[r2SCAN+rVV10] monoclinic Na2Bi2Ti3O10 [Pc]: electron DOS mass = 2.14 m0, hole DOS mass = 13.40 m0, minimum CB to CB+1 separation ΔE_min around the CBM = 0.06 eV, electron effective mass in the lightest direction = 0.91 m0, magnitude of the exchange splitting of the conduction band edge = 0.00 eV, splitting between the lowest and next conduction bands at the conduction band minimum = 0.08 eV
[r²SCAN] Cd4ZnS5 [R3m]: electron DOS mass = 0.17 m0, hole DOS mass = 1.88 m0, minimum CB to CB+1 separation ΔE_min around the CBM = 0.99 eV, electron effective mass in the lightest direction = 0.17 m0, electron effective mass in the heaviest direction = 0.17 m0, magnitude of the exchange splitting of the conduction band edge = 0.00 eV
[r2SCAN+rVV10] monoclinic GeSbO3(AsO4) [P21]: electron DOS mass = 0.43 m0, hole DOS mass = 9.60 m0, minimum CB to CB+1 separation ΔE_min around the CBM = 2.24 eV, electron effective mass in the lightest direction = 0.39 m0, electron effective mass in the heaviest direction = 0.48 m0, magnitude of the exchange splitting of the conduction band edge = 0.00 eV
[r2SCAN+rVV10] LiBaTeI [P-3m1]: electron DOS mass = 2.01 m0, hole DOS mass = 3.21 m0, minimum CB to CB+1 separation ΔE_min around the CBM = 0.06 eV, electron effective mass in the lightest direction = 0.46 m0, electron effective mass in the heaviest direction = 4.59 m0, magnitude of the exchange splitting of the conduction band edge = 0.00 eV
[r2SCAN, without spin-orbit coupling, at 300 K] YAgGe2Se4 [Fmm2]: electron DOS mass = 0.51 m0, hole DOS mass = 1.16 m0
[r2SCAN+rVV10] monoclinic CaMg2Mn2(CN2)5 [C2/m]: electron DOS mass = 2.01 m0, hole DOS mass = 2.82 m0, minimum CB to CB+1 separation ΔE_min around the CBM = 0.13 eV, electron effective mass in the lightest direction = 0.97 m0, magnitude of the exchange splitting of the conduction band edge = 0.00 eV, splitting between the lowest and next conduction bands at the conduction band minimum = 0.23 eV
[r2SCAN+U, without spin-orbit coupling, at 300 K] orthorhombic LiMg2AlV4O8 [C222]: electron DOS mass = 0.29 m0, hole DOS mass = 3.40 m0
[r²SCAN] monoclinic Cu2ZnSiSeS3 [Cm]: electron DOS mass = 0.22 m0, hole DOS mass = 1.55 m0, minimum CB to CB+1 separation ΔE_min around the CBM = 0.62 eV, electron effective mass in the lightest direction = 0.21 m0, electron effective mass in the heaviest direction = 0.28 m0, magnitude of the exchange splitting of the conduction band edge = 0.00 eV
[r2SCAN+rVV10] rhombohedral Mg10ZnO10(OH)F [R3m]: electron DOS mass = 0.41 m0, hole DOS mass = 2.28 m0, minimum CB to CB+1 separation ΔE_min around the CBM = 1.58 eV, electron effective mass in the lightest direction = 0.35 m0, magnitude of the exchange splitting of the conduction band edge = 0.00 eV, splitting between the lowest and next conduction bands at the conduction band minimum = 1.61 eV
[r2SCAN+rVV10, without spin-orbit coupling, at 300 K] monoclinic SiS2 [P21/c]: electron DOS mass = 0.61 m0, hole DOS mass = 5.35 m0
[r²SCAN] monoclinic NaPtAsSeS [P21]: electron DOS mass = 1.48 m0, hole DOS mass = 3.64 m0, averaged hole mass from the r2SCAN meta-GGA = 1.07 m0, minimum CB to CB+1 separation ΔE_min around the CBM = 0.80 eV, electron effective mass in the lightest direction = 0.43 m0, electron effective mass in the heaviest direction = 0.92 m0
[r2SCAN, without spin-orbit coupling, at 300 K] triclinic Sr16Ag2Zr3Ti11O48 [P1]: electron DOS mass = 1.89 m0, hole DOS mass = 2.90 m0
[a calculation of effective masses (r2SCAN on HSE06's structure, without spin-orbit coupling)] tetragonal SnGe2O6 [P42/mnm]: electron DOS mass = 0.25 m0, hole DOS mass = 1.46 m0, direction-averaged hole mass = 1.49 m0, minimum CB to CB+1 separation ΔE_min around the CBM = 2.85 eV, electron effective mass in the lightest direction = 0.22 m0, electron effective mass in the heaviest direction = 0.27 m0
[r²SCAN] orthorhombic Bi2SiO5 [Cmc21]: electron DOS mass = 0.67 m0, hole DOS mass = 2.12 m0, minimum CB to CB+1 separation ΔE_min around the CBM = 0.92 eV, electron effective mass in the lightest direction = 0.37 m0, electron effective mass in the heaviest direction = 3.23 m0, magnitude of the exchange splitting of the conduction band edge = 0.00 eV
[r2SCAN+rVV10] GaVCl3 [R3c]: electron DOS mass = 7.48 m0, hole DOS mass = 15.98 m0, minimum CB to CB+1 separation ΔE_min around the CBM = 0.00 eV, electron effective mass in the lightest direction = 1.48 m0, electron effective mass in the heaviest direction = 1.63 m0, magnitude of the exchange splitting of the conduction band edge = 0.00 eV
[a calculation of effective masses (r2SCAN on HSE06's structure, without spin-orbit coupling)] tetragonal SiC2 [P41212]: electron DOS mass = 2.70 m0, hole DOS mass = 0.58 m0, direction-averaged hole mass = 0.57 m0, minimum CB to CB+1 separation ΔE_min around the CBM = 0.13 eV, electron effective mass in the lightest direction = 0.58 m0, electron effective mass in the heaviest direction = 1.05 m0
[r2SCAN, without spin-orbit coupling, at 300 K] scheelite-type YAsO4 [I41/a]: electron DOS mass = 0.53 m0, hole DOS mass = 7.82 m0
[r²SCAN] antifluorite Li2Te [Fm-3m]: electron DOS mass = 0.77 m0, hole DOS mass = 2.56 m0, averaged hole mass from the r2SCAN meta-GGA = 0.78 m0, minimum CB to CB+1 separation ΔE_min around the CBM = 2.06 eV, electron effective mass in the lightest direction = 0.36 m0, electron effective mass in the heaviest direction = 0.36 m0
[r2SCAN+rVV10] trigonal CsTl3Mo2O8 [P-3m1]: electron DOS mass = 3.31 m0, hole DOS mass = 5.47 m0, minimum CB to CB+1 separation ΔE_min around the CBM = 0.10 eV, electron effective mass in the lightest direction = 1.01 m0, electron effective mass in the heaviest direction = 1.20 m0, magnitude of the exchange splitting of the conduction band edge = 0.00 eV
[r2SCAN+rVV10] rhombohedral GaVI3 [R3c]: electron DOS mass = 4.51 m0, hole DOS mass = 10.00 m0, minimum CB to CB+1 separation ΔE_min around the CBM = 0.00 eV, electron effective mass in the lightest direction = 1.92 m0, electron effective mass in the heaviest direction = 2.00 m0, magnitude of the exchange splitting of the conduction band edge = 1.01 eV
[r²SCAN] tetragonal MgZnO2 [I41/amd]: electron DOS mass = 0.30 m0, hole DOS mass = 5.20 m0, minimum CB to CB+1 separation ΔE_min around the CBM = 3.31 eV, electron effective mass in the lightest direction = 0.30 m0, electron effective mass in the heaviest direction = 0.31 m0, magnitude of the exchange splitting of the conduction band edge = 0.00 eV
[r2SCAN+rVV10] monoclinic Sn(SO4)F2 [P21/c]: electron DOS mass = 0.55 m0, hole DOS mass = 6.58 m0, minimum CB to CB+1 separation ΔE_min around the CBM = 1.03 eV, electron effective mass in the lightest direction = 0.53 m0, electron effective mass in the heaviest direction = 0.60 m0, magnitude of the exchange splitting of the conduction band edge = 0.00 eV
[r2SCAN+rVV10] rhombohedral Hg3CdSn4(BO3)8 [R-3]: electron DOS mass = 0.47 m0, hole DOS mass = 3.11 m0, minimum CB to CB+1 separation ΔE_min around the CBM = 1.82 eV, electron effective mass in the lightest direction = 0.40 m0, electron effective mass in the heaviest direction = 0.66 m0, magnitude of the exchange splitting of the conduction band edge = 0.00 eV
[r²SCAN] rhombohedral LuYCu2O4 [R-3m]: electron DOS mass = 0.76 m0, hole DOS mass = 14.19 m0, averaged hole mass from the r2SCAN meta-GGA = 3.01 m0, minimum CB to CB+1 separation ΔE_min around the CBM = 1.03 eV, electron effective mass in the lightest direction = 0.52 m0, electron effective mass in the heaviest direction = 0.95 m0